Computed values

Within r2SCAN+rVV10 with HSE06 band edges, a F atom occupying an O lattice site in Sn2(SO4)3 (P-1) (site 2i at 0.32 0.39 0.86, in the growth that favours it most) is found to have a defect formation enthalpy with the Fermi energy at midgap of 1.16 eV.
Within r2SCAN+rVV10 with HSE06 band edges, a K atom occupying a Ba lattice site in Ba13Sn8Si6As22 (I-42m) (site 2a at 0 0 0, in the growth that favours it most) is found to have a defect formation enthalpy with the Fermi energy at midgap of 0.09 eV.